{"formula": "Sn4RuP4", "sg": "P1", "xc": "DFT-r2SCAN", "volume [Å³/atom]": 22.1}
{"formula": "Li2MgZnAs2", "sg": "P-4m2, #115", "xc": "BLYP", "remark": "without LO-TO splitting", "top optical phonon [cm-1]": 391}
{"formula": "Sn3N4", "sg": "R-3m, #166", "xc": "LAK", "volume [Å³/atom]": 13.5}
{"formula": "Mg2CdZnS4", "sg": "I-42m, #121", "xc": "PET-OMAD-S (machine-learned potential)", "bulk modulus [GPa]": 62}
{"formula": "SrMg2N2", "sg": "P-3m1, #164", "case": "-0.75% uniaxial strain parallel to [1-100]", "xc": "DFT-HSE06", "theoretical smallest direct gap [eV]": 2.875}
{"formula": "Na2LaBiTeS3", "sg": "Pm, #6", "case": "-0.5% uniaxial strain parallel to [001]", "xc": "evGW@r2SCAN", "theoretical smallest direct gap [eV]": 3.289}
{"formula": "RbCaSbI6", "sg": "P312, #149", "case": "(0001)-plane biaxial strain: +1.5%, cell clamped out of plane", "xc": "DFT-r2SCAN", "energy relative to the unstrained cell [meV/atom]": 2.068, "mean in-plane stress, positive in tension [GPa]": 0.440}
{"formula": "TeS2", "sg": "R-3m, #166", "case": "(0001) plane strained biaxially by -1%", "xc": "HSE06+D3", "theoretical band gap [eV]": 0.95}